{"compound": "amorphous In-Ga oxide (In:Ga = 1:5)", "system": "O atom (neighbours Ga at 1.88 Å (which has 4 O), Ga at 1.89 Å (5 O), Ga at 1.91 Å (5 O)), defect-free, quenched sample 5, 1 eV broadening, energy scale calibrated to ZnO's measured peak", "method": "LAK with a full core hole on r2SCAN geometries", "remark": "not checked against measurements; a learned potential made the glass", "peak cross-section of the O K-edge absorption (the only peak) [Mb]": 1.52}
{"compound": "the reaction SiHCl3* → SiCl3* + H* on Si-terminated TaSi2(10-12) precovered with 17.7 Ta per nm²", "system": "1.53 nm² cell", "method": "r2SCAN+rVV10//rev-vdW-DF2", "remark": "the same calculation in rev-vdW-DF2 missed its lab check on clean surfaces' barriers; an adsorbed state may be short-lived; it may split as it lands; the layer has a lower arrangement that the search missed; the surface itself rearranges; the path may rise further; only an estimate, as no saddle converged", "activation barrier from the adsorbed reactant [eV]": 0.24}
{"compound": "α-Al2O3", "space_group": "R-3c", "system": "C on Al's site next to Mg on Al's site, in its lowest form at each charge", "method": "DFT (r2SCAN)", "remark": "not checked against measurements", "lowest principal value of the elastic dipole (positive if it expands the crystal) (charge 0) [eV]": 4.3, "middle principal value of the elastic dipole (positive if it expands the crystal) (charge 0) [eV]": 6.1, "highest principal value of the elastic dipole (positive if it expands the crystal) (charge 0) [eV]": 14.2}
{"compound": "aqueous-phase Ge–O bond scission by HF + H3O⁺ in the GeO model cluster Ge(OH)-OGeOH", "system": "with 3 extra water molecules treated explicitly, 1 mol L⁻¹ preassembled etchant, via an associative pathway", "method": "ωB97M-V/SMD//B3LYP-D4", "remark": "this method missed its lab check; in ωB97M-V/SMD it lies below a neighboring minimum, so is no barrier from that side", "Gibbs energy of the third transition state relative to the separated reactants (H transfer, 25 °C) [kJ/mol]": -42.9}
{"compound": "bare Co(0001)", "system": "surface Co atom (bonded to 9 Co, and to 2 C and Ru of the adsorbate; 0.3 Å above the adsorbate-free surface's top heavy atom) beside intact adsorbed RuCp2, coverage 1.19 per nm²", "method": "r2SCAN ΔSCF on r2SCAN+rVV10 geometries", "remark": "its lab check passed, but had no case like this; partly dissociated, with a bond stretched by over 18%; at best metastable, as a reacted form is lower; about the mean of a spin-split line", "core-level Co 2p3/2 binding-energy shift (relative to the substrate's own line) [eV]": -0.03, "initial-state part of the Co 2p3/2 shift (relative to the substrate's own line) [eV]": 0.03, "final-state (screening) part of the Co 2p3/2 shift (relative to the substrate's own line) [eV]": -0.06}
{"compound": "SiBCN glass (H atomic fraction 8%, model stoichiometry Si28B24N54C8H10)", "system": "one Xe atom, at one cell's bottleneck, in a ring of 8 Si, 3 B and 11 N atoms, centred 1.71 Å from the nearest atom of the undisturbed glass, closest contact Xe to H 2.51 Å", "method": "PBE0-D3(BJ) on r2SCAN+rVV10 geometries", "remark": "not checked against measurements; the glass is a bond-switching model; counted from a lower form of the glass", "barrier to diffusion (highest point of the easiest path through the glass, relative to the lowest site) [eV]": 3.31}
{"compound": "a single Mg adatom on monolayer 1T-SnS2", "system": "including any reaction with the surface", "method": "HSE06+D3(BJ)//r2SCAN+rVV10", "remark": "the same calculation in r2SCAN+rVV10 missed its lab check; it reacts with the surface, and a lower structure may well be missing", "binding energy against the free atom (positive if bound) [eV]": 2.38}
{"compound": "amorphous In-Ga-Zn oxide (In:Ga:Zn = 2:3:1)", "system": "O atom (neighbours Ga at 1.82 Å (which has 4 O), In at 2.06 Å (6 O), In at 2.20 Å (4 O); 2.41 Å from the defect) at an O vacancy with one H 2.6 Å away (charge -1; as H on metal; the missing O was bonded to 3 In; the metals nearest to the vacant site are In at 1.5 Å, In at 2.0 Å, In at 2.3 Å, Ga at 3.1 Å and Zn at 3.2 Å)", "method": "LAK on r2SCAN geometries", "remark": "such values missed their lab check; a learned potential made the glass; metals trap two of the electrons, and in HSE06 such forms are almost never as stable as charge +1", "quadrupole coupling C_Q of ¹⁷O [MHz]": 4.06, "field-gradient asymmetry η": 0.56}
{"compound": "V_O–N pair near the orthorhombic HfO2(100)/amorphous SiO2 heterointerface", "system": "in o-HfO2, 0.7 Å away from interface 1", "method": "TASK", "remark": "one site in one model; the defect moves or rebonds away from this site; includes a wider rearrangement of the stack; the same calculation in HSE06 missed its lab check", "transition level above valence band of orthorhombic HfO2 (+3/+2) [eV]": 1.52}
{"compound": "Zn at the Σ5 (001) twist grain boundary in fcc Ir", "system": "substituting for Ir, 2.71 solute atoms per nm²", "method": "PBEsol + spin-orbit coupling + Landauer transport", "remark": "the same calculation in r2SCAN missed its lab check on pure metals' clean boundaries; may not be converged", "specific resistance added to the clean boundary's [fΩ m²]": 0.173, "specific resistance [fΩ m²]": 0.785, "mean electron reflection probability [%]": 60.2, "Landauer conductance per area [×10¹⁵ S/m²]": 0.7662}
{"compound": "HfZrO4", "space_group": "Pc, No. 7", "system": "silicon-oxygen pair (Si_Hf–O_i), polar orthorhombic phase, Hf and Zr in alternate (001) planes, charge +1, spin 1/2, about C1 symmetry, nucleus: Hf with 7 O at 2.02 to 2.28 Å, 3.1 Å from the atom with the most spin", "method": "DD-PBE0 on HSE06 geometries", "remark": "this charge is never the stable one", "net spin on the atom (in its Voronoi cell) [electrons]": 0.009}
{"compound": "bare Cu(110) surface", "system": "recoil ejection of Cu from the surface, recoil direction 50° off the outward surface normal, random unblocked azimuth, given to an outermost Cu atom with 7 Cu-Cu bonds to the surface, 0.72 nm² supercell, 0 K", "method": "DFT (r2SCAN)", "remark": "this method missed its lab check on differences between elements' cohesive energies", "frozen-atom removal energy (to take neutral Cu far away with every atom frozen) [eV]": 4.24}
{"compound": "amorphous GeS2", "system": "one Ne atom, at one cell's lowest site, centred 3.36 Å from the nearest atom of the undisturbed glass, closest contact Ne to Ge 3.40 Å, at rest", "method": "r2SCAN+rVV10", "remark": "a learned potential made the glass", "Bader charge of Ne [e]": -0.03, "largest displacement of an atom of the glass [Å]": 0.07, "strain energy of the glass [eV]": 0.00}
{"compound": "a free-standing (010) film of 2 cation layers cut from polar orthorhombic (Pca21) ZrO2", "system": "polar axis c, bare", "method": "HSE06 on r2SCAN+rVV10 geometries", "remark": "not checked against measurements; it may have no barrier to the lower form; only metastable", "surface energy (mean of both faces) [J/m2]": 1.6, "energy relative to the bulk monoclinic (P21/c) phase [meV per cation]": 1378.3}
{"compound": "vapor-phase ligand metathesis of WH(O)2Cl with AlH3 giving WH2(O)2 and AlH2Cl", "method": "PW6B95-D3(BJ)//ωB97X-D3(BJ)", "remark": "not checked against measurements", "reaction enthalpy at 298 K [kJ/mol]": -8.7}
{"compound": "2H-AlN", "system": "calcium-hydrogen pair (Ca_Al–H_i), total magnetic moment 0 μB for q = 0 and 1 μB for q = -1, metastable configuration at q = -1", "method": "HISS", "remark": "one charge is never the lowest (negative U); one vibration describes it poorly; the carrier changes its orbital on the way; such barriers missed their lab check, and real ones can be far lower", "classical capture barrier from the configuration-coordinate curves (hole capture at charge -1) [eV]": 0.85}
{"compound": "Si0.5Ge0.5(100) decorated with OH on each dimer's Si atom and H on its Ge atom, zigzag along the row", "system": "band of the Si-O stretch of O bonded to Hf and Si (mixed with the symmetric N-C stretch of CH3 bonded to N; Hf-O stretch of O bonded to Hf and Si; one mode per cell) at the reacting site after the step O-H* + Hf(NMe2)4 → O-Hf(NMe2)3* + HNMe2, 1.2 nm² per periodic cell", "method": "r2SCAN+rVV10", "remark": "one random arrangement of the alloy; the product may have lower forms", "harmonic wavenumber [cm-1]": 1015, "harmonic wavenumber with D in place of H [cm-1]": 1000}
{"compound": "the reaction MoCl4* → MoCl3* + Cl* on Mo(321) precovered with 7.2 CH3 per nm²", "system": "1.11 nm² cell", "method": "harmonic transition-state theory on r2SCAN+rVV10//rev-vdW-DF2", "remark": "the same calculation in rev-vdW-DF2 missed its lab check on clean surfaces' barriers; the saddle has no imaginary mode on a rigid slab; the layer rearranges into a higher form than its reference, and a lower one may exist; the search may have missed a lower arrangement of the layer; may be too fast, as any rise to the separated fragments isn't counted", "log10 of the reaction probability per collision from the gas (300 °C, if the layer doesn't block it)": 0.0}
{"compound": "amorphous indium gallium zinc oxide with an atomic ratio of In:Ga:Zn = 1:3:6", "system": "H atom (neighbours Ga at 1.59 Å (which has 3 O), Ga at 2.09 Å (3 O); nearest O at 2.56 and 2.56 Å) at an O vacancy holding one H (charge 0; as H on metal; the missing O was bonded to 2 Ga and 2 Zn; nearest metals Ga at 1.8 Å, Ga at 2.1 Å, Zn at 2.5 Å, Zn at 2.9 Å and Zn at 2.9 Å)", "method": "HSE06 on r2SCAN geometries", "remark": "a learned potential made the glass; this form is never the stable one in HSE06", "net s spin on the atom (in its PAW sphere) [electrons]": 0.006}
{"compound": "a-Si2N2O (1.7 NH2 nm⁻², 3.4 OH nm⁻², 3.4 NH nm⁻²)", "system": "etch step (*N)(*O)2SiF + HF(g) + NH3(g) → (*N)(*O)SiF2 + *OH + NH3(g) (HF breaking the Si-O back bond, with NH3 as the proton's relay), reacting Si with initial Si–F 1.59 Å, Si–O 1.62 and 1.62 Å and Si–N 1.70 Å, 1.62 Å bond cleaved, 1.18 nm² supercell", "method": "rev-vdW-DF2//r2SCAN+rVV10", "remark": "r2SCAN+rVV10 missed its lab check on barriers; a higher saddle may lie on the way; its edge-sharing tetrahedra may be unusually reactive; one patch of a glass that a learned potential made; one site of one small amorphous model; the saddle covers only a later part of the step; the saddle covers only part of the step; the surface is metastable, as it has a lower form", "reverse barrier (from the adsorbed products) [eV]": 0.34}
{"compound": "indium zinc oxide (amorphous, 1 In per 2 Zn)", "system": "Zn atom (bonded to 4 O at 1.90 to 2.06 Å) (the lower in coupling of 2 such), pristine structure from quench run 5", "method": "DFT (r2SCAN)", "remark": "such values missed their lab check; a learned potential made the glass", "quadrupole coupling C_Q of ⁶⁷Zn [MHz]": 18.4, "field-gradient asymmetry η": 0.83}
{"compound": "H interstitial in an amorphous In-Ge mixed oxide (In:Ge = 5:1 by moles of metal)", "system": "averaged across sites", "method": "HSE06 (relaxed in HSE06) + transition-state theory with r2SCAN prefactors", "remark": "a learned potential made the glass; not checked against measurements; only 5 of 18 sites gave a value; in r2SCAN it would probably ionise first at some sites", "log10 of the lowest-barrier hop's rate per second (charge -1, from H on metal to a hydroxyl, at 100 °C)": 4.7, "log10 of the lowest-barrier hop's rate per second (charge -1, from H on metal to a hydroxyl, at 250 °C)": 7.0, "log10 of the lowest-barrier hop's rate per second (charge -1, from H on metal to a hydroxyl, at 400 °C)": 8.2}
{"compound": "the reaction AlH2Cl* → AlHCl* + H* on Al/Cu-terminated η2-CuAl(001) (axes b < c < a)", "method": "r2SCAN+rVV10//rev-vdW-DF2", "remark": "this method puts whole depositions too far uphill", "reaction energy (each species adsorbed separately) [eV]": 0.34}
{"compound": "the aqueous cleavage of the Hf-O bond of HfF3-OHf(OH)3 (a cluster model of HfO2) by OH⁻", "system": "3 further explicit waters, etchant at 1 mol/L, hydrolysis", "method": "ωB97M-V/C-PCM//B3LYP-D4", "remark": "this method missed its lab check; the change with temperature is unreliable; the metal has fewer neighbors than in many solids, so may react far more easily than its film; the metal may hold too few waters; ωB97M-V's barriers on metals are below measured ones; forms with a further bridge, which can be much lower, were left out", "log10 of the Eyring rate per bond in s⁻¹ (80 °C, 1 mol/L of etchant)": 1.1}